Computed values

1. MgCd5Se4Te2 (space group P3m1, #156), substitutional bismuth on the selenium site (site 3 of 4), substitution level 1/12: HSE calculated HOMO-LUMO gap 0.000 eV
2. KTlTe2 (space group I4/mcm, #140), substitutional indium on the thallium site, substitution level 1/8: DFT-LDA calculated HOMO-LUMO gap 0.098 eV
3. alpha-Cu3V2O8 (space group P-1), Sn substituting for V, 1 in 4: HISS calculated HOMO-LUMO gap 1.863 eV, net μ_spin per cell 5 μ_B, highest spin moment of any atom 0.804 μ_B
4. HfPtGe (space group Pnma, #62), substitutional gallium on the germanium site, substitution level 1/8: DFT-LDA calculated HOMO-LUMO gap 0.000 eV
5. InGaPSb (space group Cm, #8), neutral indium vacancy (next to 1 P and 3 Sb), 36 atoms/cell: HSE calculated HOMO-LUMO gap 0.000 eV
6. Cu2ZnSiSe2Te2 (space group C2, #5), substitutional antimony on the silicon site, substitution level 1/4: GGA-PBEsol calculated HOMO-LUMO gap 0.000 eV
7. LiBr (space group P42/mnm), Te substituting for Br, 1 in 16: DD-r²SCANH calculated HOMO-LUMO gap 3.476 eV, net μ_spin per cell 1 μ_B, highest spin moment of any atom 0.597 μ_B
8. CdHg2Se2Te (space group Cm, #8), substitutional bromine on the tellurium site, substitution level 1/6: r²SCAN+D3(BJ) calculated HOMO-LUMO gap 0.000 eV
9. CuBC4N4 (space group P-43m, #215), substitutional bismuth on the carbon site, substitution level 1/16: HISS (remark: doubtful: the run may have ended in a false, metastable or unconverged electronic or spin state) calculated HOMO-LUMO gap 0.000 eV, net μ_spin per cell 0.000 μ_B, highest spin moment of any atom 0.698 μ_B
10. AuPO4 (space group C2/c, #15), substitutional selenium on the oxygen site (site 2 of 2), 12.5% Se doping: DSH calculated HOMO-LUMO gap 3.503 eV
11. Ag2HgGeTe4 (space group I-4), neutral Ag vacancy (site 2 of 2), 32-atom cell: GGA-PBEsol calculated HOMO-LUMO gap 0.000 eV
12. In8P5Sb3 (space group Cm, #8), neutral lithium at an interstitial site, 32 atoms/cell: TPSS calculated HOMO-LUMO gap 0.000 eV
13. Ca2YAgSe4 (space group P2/m, #10), neutral silver-on-calcium antisite defect (site 1 of 2), 32 atoms/cell: HSE calculated HOMO-LUMO gap 0.000 eV
14. SC16 GaAs, substitutional germanium on the gallium site, 12.5% Ge doping: r²SCAN calculated HOMO-LUMO gap 0.000 eV
15. Ga4Al2AsSb5 (space group P1, #1), neutral antimony vacancy (site 5 of 5), 36 atoms/cell: HSE calculated HOMO-LUMO gap 0.000 eV
16. InAl4AsSb4 (space group R3m, #160), neutral antimony vacancy (site 2 of 4), 70 atoms/cell: r²SCAN+D3(BJ) calculated HOMO-LUMO gap 0.000 eV